Computed values

When TaCu4Au5 (space group P4/mmm) is calculated with r2SCAN, the energy of formation is -0.05 eV/atom.
We ran r2SCAN on Sr3Ag2Sn4 (space group C2/m) and found that its states at the Fermi level per eV per atom of its element (Sr 4d) is 0.55, its states at the Fermi level per eV per atom of its element (Ag 4d) is 0.071, its states at the Fermi level per eV per atom of its element (Sn 5s) is 0.022 and its states at the Fermi level per eV per atom of its element (Sn 5p) is 0.67.